DFT results

Compound, Space group, Method, Remark, ΔHf [eV/atom]
tetragonal Rh5 Ti3, No. 123, SevenNet-l3i5 (machine-learned potential), doubtful: it relaxed to a cell whose proportions differ from the given one's by over 8%, -0.73
cubic Au1 Cu1 Hf1 In1, No. 216, LDA, -, -0.32
Mg2PbSiAs4, I-4, BEEF-vdW, -, -0.23
tetragonal Cs1 In1 Se2, No. 119, LDA, -, -0.91
tetragonal Cu4 Ru1 Ti3, No. 123, GGA-PBEsol, -, -0.27
ilmenite-type ZnGeO3, R-3, r²SCAN, -, -1.76
monoclinic Cu2 In5 Sr1, No. 12, GGA-PBEsol, -, -0.20
trigonal Cd1 Cs1 F6 Sc1, No. 149, mBEEF, -, -3.38
orthorhombic Bi1 Ga1 Te3, No. 36, PET-OMat-S+D3(BJ) (machine-learned potential), -, -0.21
ScIr2AgB2, Cmmm, LDA, doubtful: it includes the strain energy of another functional's geometry, -0.29
monoclinic K2 Sb1 Te4 Y1, No. 10, r²SCAN, -, -1.15
trigonal Cs1 Te2 Y1, No. 164, SCAN+rVV10, -, -1.58